DFT results

CsAgZnS2 (#67) by r²SCAN+rVV10 -> formation energy -0.93 eV per atom
CsMn2SnO6 (Pm) by DFT (PBE) -> formation energy -1.67 eV per atom
Mg2NbN3 (#2) by r2SCAN meta-GGA -> formation energy -1.23 eV per atom
Cr4BeGaSi2 (#140) by r2SCAN meta-GGA -> formation energy -0.07 eV per atom
Na2NbF7 (sodium heptafluoroniobate) (#5) by DFT (PBE) -> formation energy -3.05 eV per atom
Ba3CdTiN4 (#129) by r2SCAN meta-GGA -> formation energy -0.91 eV per atom
Sc2RhAgBi2 (#115) by r²SCAN+rVV10 -> formation energy -0.65 eV per atom
CsRuCl3 (Pm-3m) by r²SCAN+rVV10 -> formation energy -1.21 eV per atom
BaCrO4 (barium chromate) (#88), ISPIN = 1 by r²SCAN+U -> formation energy -2.48 eV per atom [lab value: BaCrO4 (Pnma): formation enthalpy = -1446 kJ/mol (298 K)]
Li2PSe3 (#162) by DFT (PBE) -> formation energy -0.73 eV per atom
Tl2Se (thallium(I) selenide) (#157) by r²SCAN+rVV10 -> formation energy -0.42 eV per atom [lab value: Tl2Se (phase not stated): formation enthalpy = -94.1 kJ/mol (298.15 K)]
TaVMn2 (#225) by r2SCAN meta-GGA -> formation energy -0.09 eV per atom
Gd2In (#194) by DFT (PBE) -> formation energy -0.39 eV per atom
PbBr2 (lead bromide) (#164) by r²SCAN+rVV10 -> formation energy -1.01 eV per atom [lab value: PbBr2 (Pnma): formation enthalpy = -277.4 kJ/mol (298 K)]
Ca4BiBr5 (#12) by r2SCAN meta-GGA -> formation energy -1.99 eV per atom
La4P3 (I-43d) by DFT (PBEsol) -> formation energy -1.38 eV per atom
AlSi2P5 (#59) by r2SCAN meta-GGA -> formation energy -0.21 eV per atom
LiBH4 (lithium borohydride) (#4) by r2SCAN meta-GGA -> formation energy -0.35 eV per atom [lab value: LiBH4 (Pnma): formation enthalpy = -194.2 kJ/mol]
K4Au3F13 (P4/m) by r2SCAN meta-GGA -> formation energy -1.94 eV per atom
MnReBr6 (#58) by r²SCAN+U -> formation energy -0.74 eV per atom
Sn (tin) (#65) by r2SCAN meta-GGA -> formation energy 0.05 eV per atom [lab value: Sn (gray, Fd-3m): formation enthalpy = -2.1 kJ/mol (298 K, relative to white Sn)]
SrSnN2 (#166) by PBE0 -> formation energy -0.23 eV per atom
Y3Pt4Ga4 (#71) by DFT (PBE) -> formation energy -1.03 eV per atom
KPdBr3 (#62) by r2SCAN meta-GGA -> formation energy -1.04 eV per atom
Pb2MnNbO6 (#8) by r²SCAN+U+rVV10 -> formation energy -2.10 eV per atom
CeNiAs (#187) by r2SCAN meta-GGA -> formation energy -1.13 eV per atom
Na3CO2I3 (#12) by DFT (PBE) -> formation energy -1.29 eV per atom
KNaBi2Ti4O12 (#38) by r2SCAN meta-GGA -> formation energy -2.65 eV per atom
CrO3 (chromium trioxide) (#12) by r²SCAN+rVV10 -> formation energy -1.62 eV per atom [lab value: CrO3 (Ama2): formation enthalpy = -595 kJ/mol (298 K)]
RbBaCoF6 (#216) by r²SCAN+U -> formation energy -3.10 eV per atom
Sm2Ni3Ge (#166) by DFT (PBE) -> formation energy -0.46 eV per atom
Ba4NiCoN4 (#123) by DFT (PBE) -> formation energy -0.42 eV per atom